First-principles data

* Sc₄NiIr₃ (I4/mmm), Ir-193 Mossbauer data: r²SCAN mean isomer shift against Ir metal 1.50 mm/s
* La₂Ir₄SnSb₃ (P-4m2), Ir-193 Mossbauer data: r²SCAN mean isomer shift against Ir metal -0.66 mm/s
* Sc₂NiIr₅B₂ (P4/mbm), Ir-193 Mossbauer data: r²SCAN mean isomer shift against Ir metal 0.10 mm/s
* SrIr₃ (R-3m), Ir-193 Mossbauer data: r²SCAN mean isomer shift against Ir metal 1.03 mm/s
* V₂CrIr₂CuAl₂ (P-4m2), Ir-193 Mossbauer data: r²SCAN mean isomer shift against Ir metal 1.15 mm/s
* Ir₄Cu₂B₃ (Amm2), Ir-193 Mossbauer data: r²SCAN mean isomer shift against Ir metal -0.49 mm/s
* Rh₁₂Ir₃Cu (P4/mmm), Ir-193 Mossbauer data: r²SCAN mean isomer shift against Ir metal 0.71 mm/s
* Ti₆NbIr₅ (Immm), Ir-193 Mossbauer data: r²SCAN mean isomer shift against Ir metal 1.39 mm/s
* TaIrB (Pmma), Ir-193 Mossbauer data: r²SCAN mean isomer shift against Ir metal 0.57 mm/s
* TaIr₅Ga₄ (P4/mmm), Ir-193 Mossbauer data: r²SCAN mean isomer shift against Ir metal -0.66 mm/s
* CuIrS₂ (P2/m), Ir-193 Mossbauer data: r²SCAN mean isomer shift against Ir metal -0.69 mm/s
* Ti₄TaIr₅ (P4/mmm), Ir-193 Mossbauer data: r²SCAN mean isomer shift against Ir metal 1.23 mm/s